Q: What does r2SCAN+rVV10 give for one HCl molecule in densified SiO2 glass (single-cell bottleneck in a ring containing 10 silicon and 10 oxygen atoms, center-to-nearest-atom distance 2.08 Å in the pristine glass, closest approach 1.97 Å between H and O, evaluated at the transition state) (remark: the glass is a bond-switching model; for the intact gas, which may also react with the glass)?
A: The Bader charge of the molecule is 0.01 e, the bond length in the molecule is 1.287 Å, the largest displacement of an atom of the glass is 0.58 Å and the strain energy of the glass is 1.00 eV.

Q: What does r2SCAN+rVV10 give for one triplet O2 molecule in organosilicate glass (SiCOH) with two methyl groups to three Si (modelled as Si27C18O45H54) (at one cell's bottleneck, centred 1.81 Å from the nearest atom of the undisturbed glass, closest contact O to H 2.43 Å, at the transition state) (remark: the glass is a bond-switching model; the search can miss sites where the gas takes an electron or reacts; what the saddle joins is unconfirmed; the top is approximate, as no saddle converged)?
A: The Bader charge of the molecule is -0.03 e, the share of the free molecule's spin that stays on it is 0.99, the bond length in the molecule is 1.224 Å, the largest displacement of an atom of the glass is 1.10 Å and the strain energy of the glass is 0.16 eV.